formula	space group	theory	remark	alloy formation enthalpy from the P-31m parent compounds CaRu2O6 and CaRu2S6 [meV/atom]
CaRu2S5O	#8	LDA	doubtful: it includes the strain energy of another functional's geometry	29.2